Calculated properties

c-elemental silicon, S(Si)–Hᵢ complex, 0 charge state, S = 1/2, near-C3v symmetry by DD-PBE0 on HSE06 geometries (remark: the cell is far too small for this state) -> total spin population on the H atoms 0.00 electrons, total spin population on the S atoms 0.04 electrons, total spin population on the Si atoms 0.95 electrons
hafnium zirconate (HfZrO₄) (Pc, No. 7), Ti(Hf)–Hᵢ complex, polar o-phase, (001) planes stacked Hf/Zr/Hf/Zr, q = -2, spin state S = 1/2, local symmetry ~C1 by r2SCAN on HSE06 geometries -> total spin population on the H atoms 0.01 electrons, total spin population on the Hf atoms 0.01 electrons, total spin population on the O atoms 0.06 electrons, total spin population on the Ti atoms 0.90 electrons, total spin population on the Zr atoms 0.03 electrons
zircon (ZrSiO₄), Y(Zr)–Hᵢ complex, spin-1/2 center with charge -1 and roughly C1 symmetry by PBEsol on HSE06 geometries (remark: this charge is never the stable one) -> total spin population on the H atoms 0.01 electrons, total spin population on the O atoms 0.20 electrons, total spin population on the Si atoms 0.03 electrons, total spin population on the Y atoms 0.00 electrons, total spin population on the Zr atoms 0.76 electrons